With ωB97M-V/C-PCM//B3LYP-D4, we obtain for H3PO4-facilitated water attack on cluster-modeled SiCN (Si(NH2)3-N(CH3)SiH3) with Si-N bond rupture in an aqueous medium (with 3 extra explicit water molecules and 1 M etchant, via an associative route) (remark: this method missed its lab check; probably overstates the barrier, as another protonated group would leave first; rough, as its top isn't a saddle; B3LYP-D4 and ωB97M-V disagree, so the saddle may be misplaced; ωB97M-V's Si-N barriers are far below those from measured etch rates) an activation free energy at 25 °C (largest rise from the reactants or any earlier minimum) of 86.0 kJ mol⁻¹ and a log10(k_Eyring/s⁻¹) per bond at 25 °C with 1 mol/L etchant of -2.3. Calculations on gaseous Hf(OEt)3⁺ (singlet, cation of: triethoxohafnium) with ωB97X-D3(BJ) yield a distance from the hafnium centre to a ligand oxygen atom of 1.874 Å and an O–Hf–O angle of 112 degrees. Calculations on Mo(CO)6 adsorbed on Mo(110) with an O precoverage of 9.1 nm⁻² (lateral cell area: 1.75 nm²) with RPBE//rev-vdW-DF2 (remark: the same calculation in rev-vdW-DF2 missed its lab check on clean surfaces) yield an adsorption energy E_ads (negative = bound) of -0.57 eV and a change in adsorbate binding energy from the clean surface (positive = weakened, negative = strengthened) of 1.48 eV. Calculations on the vanadium–tantalum neutral-atom pair in isolation (lowest-lying state found, measured from the free-atom dissociation limit) with scalar-relativistic CCSD(T) (remark: not checked against measurements; lacks spin-orbit coupling, which matters here) yield an interatomic potential energy U(r) at r = 1.1 Å of 71.15 eV, an interatomic potential energy U(r) at r = 1.2 Å of 40.96 eV, an interatomic potential energy U(r) at r = 1.3 Å of 22.51 eV, an interatomic potential energy U(r) at r = 1.4 Å of 11.47 eV and an interatomic potential energy U(r) at r = 1.6 Å of 1.237 eV. With RPBE on rescaled r2SCAN geometries, we obtain for O at a vacancy trap site in Cu (copper) (Fm-3m, cubic) (O coordinated by 4 Cu, vacancy formation energy included, O from H2O releasing H2) (remark: not checked against measurements) a solution energy E_sol excluding zero-point energy of 2.99 eV and a solution energy including r2SCAN zero-point energy of 2.75 eV. With CCSD(T)//ωB97X-D3(BJ), we obtain for dissociative electron attachment to gas-phase CClBr3 yielding Cl⁻ and CBr3 (remark: not checked against measurements) a thermodynamic energy threshold E_thr at 0 K of -0.63 eV. Calculations on an In atom (neighbours O at 2.10, 2.14, 2.18, 2.30 and 2.50 Å; H at 1.83 Å; nearest metal In at 3.17 Å; 1.83 Å from the defect) at an O vacancy holding two H (charge +2; as one H on metal and a hydroxyl; the missing O was bonded to 4 In; nearest metals In at 2.1 Å, In at 2.2 Å, In at 2.7 Å, In at 3.1 Å and In at 3.5 Å) in amorphous ternary oxide containing indium and zinc in a mole ratio of 2 to 1 with LAK ΔSCF on r2SCAN geometries (remark: not checked against measurements; a learned potential made the glass; without the cell's charged background, about 0.2 eV higher per unit of positive charge) yield a ΔBE(In 3d) relative to the In mean in the defect-free film of 0.04 eV. Calculations on the product complex of the gas-phase reaction Si(CH3)3(NHSi(CH3)3) + SiF(OH)(OSiH3)2 → Si(CH3)3(OSiF(OSiH3)2) + Si(CH3)3(NH2) (singlet; second reactant: a molecular model of a silanol beside a fluoride; surface modeled: silica) with r2SCAN-D4//ωB97X-D3(BJ) (remark: not checked against measurements) yield a H − H(separated reactants) at 298 K of -89.6 kJ mol⁻¹. Calculations on gaseous RhCl(CO)⁻ (doublet, anion of: carbonylchlororhodium) with ωB97X-D3(BJ) yield a Rh–Cl distance of 2.362 Å, a Rh–C distance of 1.805 Å and a C–Rh–Cl angle of 179 degrees. Calculations on gaseous Mo(cod)(CO)4 (name: tetracarbonyl(1,5-cyclooctadiene)molybdenum) with binary-encounter-Bethe (BEB) theory on Hartree-Fock orbitals with an ωB97M-V threshold (remark: not checked against measurements; Hartree-Fock's electronic state may differ from DFT's) yield a total ionization cross section at an incident electron energy of 8 eV of 0.208 Å², a total ionization cross section at an incident electron energy of 10 eV of 1.28 Å², a total ionization cross section at an incident electron energy of 12 eV of 2.67 Å², a total ionization cross section at an incident electron energy of 15 eV of 5.08 Å², a total ionization cross section at an incident electron energy of 20 eV of 10.9 Å² and a total ionization cross section at an incident electron energy of 30 eV of 21.4 Å². Calculations on Co migration by the vacancy mechanism in HfN (Fm-3m) (on N's site, paired with a vacancy of N) with r²SCAN yield a net Bader charge of the Co atom in the transition state of -1.10 e, a μ(Co) at the transition state of 0.0 μB, a defect relaxation volume in the saddle-point configuration of 11.8 Å3, a shortest Co–Hf separation in the transition-state geometry of 2.14 Å and a shortest Co–N separation in the transition-state geometry of 2.31 Å. Calculations on ZrO2 (T phase, P42/nmc symmetry) (epitaxially strained to the (101) plane of the polar phase at 0% biaxial strain, in its own lowest-energy orientation) with r2SCAN+rVV10 yield an ECN(Zr) of 6.6, a mean Zr bond length of 2.154 Å, an ECN(O) of 3.3 and a mean O bond length of 2.154 Å. With rev-vdW-DF2, we obtain for the decomposition of the NO adsorbate to N and O adatoms on rhodium (111) a length of the breaking N-O bond in the transition state of 1.74 Å, an absolute value of the transition-state imaginary frequency, frozen slab of 484 1/cm, a total net Bader charge of the adsorbed species in the TS geometry of -0.96 e and a change in forward activation energy on including zero-point energy of -0.06 eV. With rev-vdW-DF2, we obtain for Mo_Te + V_Te (same atomic plane) in a free-standing 2H-MoTe2 ML (remark: the same atoms are lower as another defect; such values missed their lab check) an ε(+/0) − E_v of 0.14 eV, an E_c − ε(+/0) of 0.97 eV, a charge-state transition energy E(+1/0) on the absolute vacuum scale of -4.94 eV, an ε(0/-) − E_v of 0.79 eV, an E_c − ε(0/-) of 0.32 eV and a charge-state transition energy E(0/-1) on the absolute vacuum scale of -4.29 eV. Calculations on the aqueous equilibrium [Sn(H2O)5]²⁺ + C2H3O2⁻ ⇌ [Sn(C2H4O2)(OH)(H2O)2]⁺ + 2 H2O (ligand, in any protonation state: acetate) with LC-ωPBE-D3(BJ)/SMD//B3LYP-D4 with no outer waters (remark: the same calculation in ωB97M-V/SMD missed its lab check; the method's mean absolute error on like measurements is 8.8 log units) yield a log10 of the stability constant at 25 °C of 11.4. With r2SCAN ΔSCF, we obtain for an In atom (with a share of the trapped electrons; neighbours O at 2.04, 2.17, 2.28 and 2.33 Å; nearest metal In at 2.77 Å; 4.16 Å from the defect) at interstitial H (charge -1; as a hydroxyl; nearest metals Ga at 2.5 Å, Zn at 2.7 Å, In at 2.8 Å, Ga at 3.4 Å and Zn at 3.6 Å) in amorphous In-Ga-Zn-O (In:Ga:Zn = 1:1:4) (remark: not checked against measurements; a learned potential made the glass; metals trap two of the electrons, and in HSE06 such forms are almost never as stable as charge +1; includes a lasting rearrangement of the glass; without the cell's charged background, about 0.2 eV higher per unit of positive charge) a ΔBE(In 3d) relative to the In mean in the defect-free film of -0.67 eV.